Simulation summary

formula	symmetry	case	functional	remark	⁹¹Zr anisotropic hyperfine coupling constant b (A∥ = a + 2b) [MHz]
monoclinic ZrO2	P21/c	germanium substituting for zirconium paired with lanthanum substituting for zirconium, charge 0, spin 1/2, about C1 symmetry, nucleus: Zr with 7 O at 2.06 to 2.21 Å, 2.18 Å from the atom with the most spin	PBEsol on HSE06 geometries	a lower, rearranged state exists; the isotropic part lacks core polarization	0.27
HfZrO4	Pc	Y on Hf's site next to interstitial H, polar orthorhombic phase, Hf and Zr in alternate (001) planes, charge +1, spin 1/2, about C1 symmetry, nucleus: Zr with 7 O at 2.06 to 2.24 Å, 2.16 Å from the atom with the most spin	HSE	the isotropic part lacks core polarization	-0.62